Q: What does HSE06 give for Sc3Pd2Cu (P4/mmm) (remark: doubtful: it includes the strain energy of another functional's geometry)?
A: The formation energy is -0.80 eV/atom.

Task: estimate the r2SCAN result for Mg2Pd3Sn2 (R3m).
Answer: formation energy -0.64 eV/atom

Task: estimate the MS0 result for lithium metastannate (Li2SnO3) (C2/c) (remark: doubtful: it includes the strain energy of another functional's geometry).
Answer: formation energy -2.00 eV/atom

Q: What does LDA give for LuGaAl2Se6 (R3m)?
A: The formation energy is -0.98 eV/atom.

Task: estimate the PBEsol result for Cs2CaH2F2 (I4/mmm).
Answer: formation energy -1.83 eV/atom

Q: What does PET-OMat-S (machine-learned potential) give for Ba2AgAuAsP (Cm)?
A: The formation energy is -0.83 eV/atom.

Task: estimate the WC result for SrAu2AgZn2 (P-3m1).
Answer: formation energy -0.40 eV/atom

Q: What does PBEsol give for KLiNb2O6 (R3)?
A: The formation energy is -2.56 eV/atom.